First-principles data

optB88-vdW predicts that the (0 0 1) surface plane of orthorhombic Ru₅AuGa₆ in Immm (6.4 Å film) has a vacuum work function of 4.79 eV.
PBEsol+DMFT predicts that monoclinic Co₅Pt₂ in C2/m has a largest screened d-shell local moment in the paramagnetic phase of 0.936 μ_B, a max. instantaneous d moment of 1.685 μ_B and a quasi-particle mass in units of the bare band mass of 2.383.
SCAN+rVV10 gives a P atom occupying an O lattice site (P_O) (site 4 of 6) in monoclinic AlNbO₄ (aluminum niobate) in P2 (1 in 24) (remark: doubtful: differences from other cells or methods may come from unequal k-meshes, smearings or other settings) a largest atomic spin magnetic moment of 0.348 μ_B.
DFT-HSE06 predicts that orthorhombic Mg₁₅BeC₃₂ in Immm has a computed widest band gap in the vicinity of the Fermi level of 3.733 eV and a computed energy separation between the highest filled and lowest empty states of 3.733 eV.